Computed values

[r²SCAN] LaPd4In2Al (R-3m): unscreened intraband plasma energy = 5.30 eV, minimum unscreened plasma energy over polarizations = 3.74 eV, lowest plasmon excitation energy = 11.31 eV, plasmonic quality factor −ε1/ε2 at 633 nm = 1.3, solar absorptance of an opaque sample = 32 %, visible transmittance T_vis at a film thickness of 10 nm = 49 %
[r²SCAN] La2PdCu (P2_1/m): unscreened intraband plasma energy = 3.88 eV, minimum unscreened plasma energy over polarizations = 3.62 eV, lowest plasmon excitation energy = 10.95 eV, plasmonic quality factor −ε1/ε2 at 633 nm = 0.37, solar absorptance of an opaque sample = 41 %, visible transmittance T_vis at a film thickness of 10 nm = 37 %